| Compound | Space group | Functional | Result |
|---|---|---|---|
| BSeF | R3m, no. 160 | r2SCAN+rVV10 shifted to the HSE06 gap | n(0) 2.12; optical permittivity ε_opt 4.48; refractive index n (λ = 589 nm) 2.18; optical anisotropy Δn in the long-wavelength limit 0.486; double refraction for 589 nm light 0.551; Abbe coefficient 23 |
| Mg4PdAg2In | R-3m, no. 166 | r2SCAN meta-GGA | unscreened Drude ħω_p 7.28 eV; minimum unscreened plasma energy over polarizations 7.06 eV; lowest volume plasmon energy E_p 10.40 eV; −ε_1/ε_2 at 633 nm 1.1; solar absorptance at zero transmittance 22 %; visible light transmittance of a 10 nm film 20 % |